DFT results

bare (110)-oriented molybdenum surface, ordered monolayer of the thiol C18H38S (R-SH → RS* + ½ H2, R = octadecyl), 1-molecule cell, 3.58 molecules/nm²
functional: rev-vdW-DF2
remark: this kind of calculation missed its lab check
monolayer thickness (top atom of the uncoated surface to top atom of the molecules, excluding H): 16.9 Å